Simulation summary

With DD-RSH-CAM, we obtain for the beryllium zinc oxide BeZn3O4 (Pmn2_1) a calculated largest gap near EF of 5.203 eV and a calculated HOMO-LUMO energy gap ΔEHL of 5.203 eV.